* GeI2Cl2 in C2/c, (20-3) surface: r2SCAN+rVV10 γ_surf 0.11 J m-2
* Mn5As4 in Cmc21: r2SCAN meta-GGA ΔH_f -0.42 eV per atom
* β-yttrium(III) fluoride: HSE06, with r2SCAN's spin-orbit correction calculated cell absorber E_g 10.26 eV
* ThCr2Si2-type BaCo2As2 in I4/mmm: r2SCAN meta-GGA ΔH_f -0.64 eV per atom
* AlTa3O9 in P-6c2: r2SCAN meta-GGA volume 19.4 Å^3/atom
* CaIrF6 in R-3: r2SCAN meta-GGA ΔH_f -2.64 eV per atom
* NiRh4Si2 in R-3m, (0001) surface: r2SCAN meta-GGA electron work function 4.41 eV
* YPtCu in Cmcm, (130) surface: r2SCAN meta-GGA γ_surf 1.18 J m-2